First-principles data

According to r²SCAN+rVV10 shifted to the HSE06 gap, triclinic C10H17Cl5ORuS2 (space group No. 2) has a n_∞ of 1.79, an ε_∞ of 3.21, a real refractive index (589 nm) of 1.82, a birefringence in the long-wavelength limit of 0.069, a birefringence at 589 nm of 0.072 and an Abbe no. of 34.

At the r²SCAN+rVV10 shifted to the HSE06 gap level, monoclinic Rb6Au2H3Br (space group No. 12) shows a n_∞ of 2.09, an ε_∞ of 4.36, a real refractive index (589 nm) of 2.76, a birefringence in the long-wavelength limit of 0.400, a birefringence at 589 nm of 1.597 and a direct absorption edge (α = 1 μm⁻¹) of 2.17 eV.

At the r²SCAN+rVV10 shifted to the HSE06 gap level, monoclinic RbLiScBr5 (space group No. 15) shows a n_∞ of 1.80, an ε_∞ of 3.25, a real refractive index (589 nm) of 1.85, a birefringence in the long-wavelength limit of 0.013, a birefringence at 589 nm of 0.014 and an Abbe no. of 22.

At the r²SCAN+rVV10 shifted to the HSE06 gap level, C10H16O2 (space group Cc) shows a n_∞ of 1.62, an ε_∞ of 2.62, a real refractive index (589 nm) of 1.63, a birefringence in the long-wavelength limit of 0.023, a birefringence at 589 nm of 0.024 and an Abbe no. of 67.

According to r²SCAN+rVV10 shifted to the HSE06 gap, RbLiOsBr6 (space group P312) has a n_∞ of 2.04, an ε_∞ of 4.16, a real refractive index (589 nm) of 1.98, a birefringence in the long-wavelength limit of 0.139, a birefringence at 589 nm of 0.136 and a direct absorption edge (α = 1 μm⁻¹) of 1.47 eV.

According to r²SCAN shifted to the HSE06 gap, Pr2MgIrO6 (space group P21/c) has a n_∞ of 2.50, an ε_∞ of 6.24, a real refractive index (589 nm) of 0.77, a birefringence in the long-wavelength limit of 0.231, a birefringence at 589 nm of 0.775 and a direct absorption edge (α = 1 μm⁻¹) of 1.42 eV.

According to r²SCAN shifted to the HSE06 gap, monoclinic NaB3SeO7 (space group No. 14) has a n_∞ of 1.60, an ε_∞ of 2.55, a real refractive index (589 nm) of 1.61, a birefringence in the long-wavelength limit of 0.088, a birefringence at 589 nm of 0.095 and an Abbe no. of 52.

At the r²SCAN+rVV10 shifted to the HSE06 gap level, cubic Fr2KDyCl6 (space group No. 225) (remark: 4f levels left out) shows a n_∞ of 1.66, an ε_∞ of 2.77, a real refractive index (589 nm) of 1.69, an Abbe no. of 44, a direct absorption edge (α = 1 μm⁻¹) of 6.58 eV and a calculated excess of the optical onset over the energy gap of 0.19 eV.

At the r²SCAN shifted to the HSE06 gap level, RbBeAmF6 (space group P21/m) shows a n_∞ of 1.47, an ε_∞ of 2.17, a real refractive index (589 nm) of 1.48, a birefringence in the long-wavelength limit of 0.011, a birefringence at 589 nm of 0.011 and an Abbe no. of 100.

At the r²SCAN shifted to the HSE06 gap level, monoclinic Rb3Pr2PmO6 (space group No. 12) shows a n_∞ of 1.86, an ε_∞ of 3.45, a real refractive index (589 nm) of 1.89, a birefringence in the long-wavelength limit of 0.083, a birefringence at 589 nm of 0.090 and an Abbe no. of 35.

At the r²SCAN+rVV10 shifted to the HSE06 gap level, monoclinic Na2TlNp3Te6 (space group No. 12) shows a n_∞ of 2.83, an ε_∞ of 8.03, a real refractive index (589 nm) of 3.57, a birefringence in the long-wavelength limit of 0.323, a birefringence at 589 nm of 1.129 and a direct absorption edge (α = 1 μm⁻¹) of 1.51 eV.

According to r²SCAN shifted to the HSE06 gap, CaAl2TiO6 (space group C2/c) has a n_∞ of 1.76, an ε_∞ of 3.11, a real refractive index (589 nm) of 1.79, a birefringence in the long-wavelength limit of 0.092, a birefringence at 589 nm of 0.096 and an Abbe no. of 43.

According to r²SCAN shifted to the HSE06 gap, Sr3O(CO4) (space group I4/mcm) has a n_∞ of 1.79, an ε_∞ of 3.20, a real refractive index (589 nm) of 1.81, a birefringence in the long-wavelength limit of 0.001, a birefringence at 589 nm of 0.001 and an Abbe no. of 60.

At the r²SCAN+U+rVV10 shifted to the HSE06 gap level, MoP5O15 (space group P21/m) shows a n_∞ of 1.70, an ε_∞ of 2.88, a real refractive index (589 nm) of 1.77, a birefringence in the long-wavelength limit of 0.111, a birefringence at 589 nm of 0.200 and a direct absorption edge (α = 1 μm⁻¹) of 1.42 eV.

At the r²SCAN shifted to the HSE06 gap level, Ba3CuTa2O9 (space group C2/m) shows a n_∞ of 2.00, an ε_∞ of 4.02, a real refractive index (589 nm) of 2.04, a birefringence in the long-wavelength limit of 0.032, a birefringence at 589 nm of 0.035 and an Abbe no. of 39.

At the r²SCAN shifted to the HSE06 gap level, monoclinic Ba2RhOF6 (space group No. 9) shows a n_∞ of 2.36, an ε_∞ of 5.55, a birefringence in the long-wavelength limit of 1.627, a birefringence at 589 nm of 0.297, a direct absorption edge (α = 1 μm⁻¹) of 1.83 eV and a calculated excess of the optical onset over the energy gap of 0.00 eV.